Mg3MnNi2 in Fd-3m, transition: Curie
functional: r²SCAN
energy of the disordered local moment (DLM) state above the ordered state: 32 meV per spin
fraction of the local moment magnitude retained in the spin-disordered state: 103 %
change in pressure from ordered to disordered local moments: 0.2 GPa